Calculated properties

monoclinic silver rhodium iridium sulfide (Ag<sub>3</sub>Rh<sub>2</sub>IrS<sub>6</sub>) in C2/m was studied in HSE06 hybrid DFT, where its calculated E<sub>g</sub> (direct) equals 2.00 eV and its calculated band gap including spin-orbit coupling equals 1.52 eV. Within HSE06 hybrid DFT, calcium fluorosilicate (CaSiF6) in R-3 is found to have a calculated bandgap of 10.2 eV. rhombohedral bismuth magnesium iron oxide (BiMg<sub>2</sub>FeO<sub>6</sub>) in R3 was studied in r2SCAN+rVV10, where its site magnetic moment (max.) equals 3.86 Bohr magnetons, its magnetic polarization J equals 0.00 T and its lowest energy among non-FM spin configurations, referenced to FM equals -2 meV per magnetic atom. Within HSE06 hybrid DFT, pyrochlore Y<sub>2</sub>Ge<sub>2</sub>O<sub>7</sub> in Fd-3m is found to have a calculated bandgap of 5.1 eV. Within r2SCAN+U ΔSCF, scaled to measurement, tetragonal BaMgPF in P4/nmm is found to have an energy of the first 4f→5d absorption band of Ce³⁺ of 2.99 eV and a Ce³⁺ 5d → 4f emission band position of 2.76 eV. The neutral point defect V(Te) in TmAgTe2 in P-3m1 was studied in r2SCAN+rVV10 (remark: 4f moments left out), where its change in total cell magnetization due to one vacancy equals 0.00 Bohr magnetons. tetragonal iron boride (Fe<sub>2</sub>B) in I4/mcm was studied in GGA-PBEsol, where its Wulff-averaged surface energy equals 3.182 J m⁻², its Wulff shape flatness equals 1.05, its Wulff shape elongation equals 1, its equilibrium morphology sphericity equals 0.96 and its formation energy E<sub>f</sub> of 5 nm NPs equals -0.145 eV/atom. Within r2SCAN meta-GGA, ZrNbSb in I4/mmm is found to have an average vacancy-set energy of 1.86 eV. Within r2SCAN+rVV10, orthorhombic intermetallic TiNbMo in Fmm2 is found to have an incompressibility of 174 GPa. Within the study of adsorption in HSE06+D4 (starting from r2SCAN's structures), the tetragonal CuInSiTe<sub>4</sub>(100) surface in I-4 is found to have a CO adsorption energy (HSE06+D4) of -0.79 eV. hexagonal intermetallic Y<sub>3</sub>Rh<sub>2</sub>In<sub>3</sub> in P-62m was studied in r2SCAN meta-GGA, where its incompressibility equals 85 GPa. trigonal Sr<sub>2</sub>H<sub>3</sub>I in P-3m1 was studied in r2SCAN+rVV10, where its mass per unit volume equals 4.33 g/cm3, its decomposition energy (negative if stable) equals -3 meV per atom and its cohesive energy E<sub>c</sub> equals 3.10 eV/atom.